First-principles data

| compound | space group | case | functional | remark | result |
|---|---|---|---|---|---|
| Cu5O2(AsO4)2 | P-1 | (110) surface | r2SCAN+U+rVV10 | - | valence band maximum below the vacuum level 6.92 eV |
| Sc12Ni6Ge | Im-3 | - | r2SCAN meta-GGA | - | enthalpy of formation -0.41 eV atom⁻¹ |
| Sr2MgTi3O9 | P4/mmm | (001) surface, atoms: as cut, against: GaAs | r2SCAN+rVV10 | - | semilocal ionization energy 4.68 eV; electron affinity (semilocal DFT) 2.38 eV |
| HfTa$_{2}$N | P4/nmm, tetragonal | Cl in an interstitial position | r2SCAN meta-GGA | with one N atom pushed out of its site | ΔV$_{rel}$(Cl_i) 12.7 Å³ |
| Mg$_{2}$Ga$_{2}$Se$_{4}$S | P-3m1, trigonal | start: r²SCAN, carriers: electrons | G0W0@r2SCAN, with spin-orbit coupling where it matters, at 300 K | - | conduction-band density of states mass from G₀W₀ 0.18 m_e |
| ZrP2O7 | Pnnm | - | derived from HSE06, and from the study of self-trapping (r2SCAN+rVV10, with the carrier's self-interaction removed), with any spin-orbit correction | - | theoretical separation of the self-trapped hole level from the CBM (any SOC correction included in the gap) 3.70 eV |
| Hf$_{2}$Zr$_{6}$N | P-3m1, trigonal | (10-10) facet | r2SCAN meta-GGA | - | surface energy γ 1.92 J m-2 |
| Mo$_{5}$Ge$_{3}$ | I4/mcm, tetragonal | - | r2SCAN meta-GGA | - | bulk modulus B$_{0}$ 231 GPa |